Computed values

Calculations on Be on In's site at the P core of the Lomer edge dislocation in cubic InP (space group F$\bar{4}$3m) (Burgers vector 1/2⟨110⟩, line along ⟨110⟩, glide plane (001), core structure: 5/7 ring, one defect per 16.7 Å of line) with DFT-r2SCAN (remark: the crystal between the cell's cores is strongly sheared) yield a d$_{NN}$(Be), bulk, q = -1 of 2.26 angstrom and a Löwdin charge of Be in the bulk, charge state -1 of 1.37 e.